formula, system, theory, remark, result
the reaction SiO* → O* + Si* on Ru(10-15), -, rev-vdW-DF2, the saddle has no imaginary mode on a rigid slab, r(O···Si) of the scissile bond in the transition structure 2.89 Å; net Bader charge on the adsorbate in the activated complex -0.42 e; ZPE correction to the forward barrier -0.03 eV
the reaction SiO* → O* + Si* on Si-terminated NiSi2(111), -, rev-vdW-DF2, -, r(O···Si) of the scissile bond in the transition structure 2.85 Å; magnitude of the TS imaginary frequency with the slab atoms held fixed 149 cm-1; net Bader charge on the adsorbate in the activated complex -1.02 e; ZPE correction to the forward barrier -0.03 eV
the reaction SiIOC(CH3)(CHC(CH3)(O))* → acac* + SiI* on Si-terminated CoSi2(111), acac: acetylacetonate, rev-vdW-DF2, -, r(O···Si) of the scissile bond in the transition structure 2.68 Å; magnitude of the TS imaginary frequency with the slab atoms held fixed 82 cm-1; net Bader charge on the adsorbate in the activated complex -1.57 e; ZPE correction to the forward barrier -0.04 eV
SiO dissociation step on Co/Si-terminated CoSi(100) (SiO(a) → O(a) + Si(a)), -, rev-vdW-DF2, -, r(O···Si) of the scissile bond in the transition structure 2.83 Å; magnitude of the TS imaginary frequency with the slab atoms held fixed 27 cm-1; net Bader charge on the adsorbate in the activated complex -1.02 e; ZPE correction to the forward barrier -0.02 eV
*SiH2OH → *SiH2 + *OH on the Si-terminated (110) facet of Mo3Si, -, rev-vdW-DF2, -, r(O···Si) of the scissile bond in the transition structure 2.49 Å; magnitude of the TS imaginary frequency with the slab atoms held fixed 74 cm-1; net Bader charge on the adsorbate in the activated complex -0.87 e; ZPE correction to the forward barrier -0.01 eV
the reaction SiOH* → OH* + Si* on Mo(321), -, rev-vdW-DF2, -, r(O···Si) of the scissile bond in the transition structure 2.09 Å; magnitude of the TS imaginary frequency with the slab atoms held fixed 153 cm-1; net Bader charge on the adsorbate in the activated complex -0.69 e; ZPE correction to the forward barrier -0.03 eV
the reaction SiIOCH(CH2N(CH3)2)(CH3)* → dmap* + SiI* on Ni-terminated δ-Ni2Si(100) (axes b < a < c), dmap: 1-dimethylamino-2-propoxide, rev-vdW-DF2, further bonds break past the saddle, r(O···Si) of the scissile bond in the transition structure 2.55 Å; magnitude of the TS imaginary frequency with the slab atoms held fixed 65 cm-1; net Bader charge on the adsorbate in the activated complex -0.38 e; ZPE correction to the forward barrier -0.04 eV
"surface reaction SiO(ads) → O(ads) + Si(ads) on Si-terminated t-MoSi2(112), t = tetragonal", -, rev-vdW-DF2, -, r(O···Si) of the scissile bond in the transition structure 2.95 Å; magnitude of the TS imaginary frequency with the slab atoms held fixed 57 cm-1; net Bader charge on the adsorbate in the activated complex -1.44 e; ZPE correction to the forward barrier -0.02 eV
dissociation of adsorbed SiO into adsorbed O and Si on Ir(111), -, rev-vdW-DF2, -, r(O···Si) of the scissile bond in the transition structure 2.17 Å; magnitude of the TS imaginary frequency with the slab atoms held fixed 270 cm-1; net Bader charge on the adsorbate in the activated complex 0.13 e; ZPE correction to the forward barrier -0.04 eV
surface reaction SiHOC(CH3)(CHC(CH3)(O))(ads) → acac(ads) + SiH(ads) on PtSi(011) with Si termination (lattice parameters b < a < c), acac: acetylacetonate, rev-vdW-DF2, a much lower path may exist, r(O···Si) of the scissile bond in the transition structure 2.40 Å; magnitude of the TS imaginary frequency with the slab atoms held fixed 78 cm-1; net Bader charge on the adsorbate in the activated complex -0.37 e; ZPE correction to the forward barrier -0.10 eV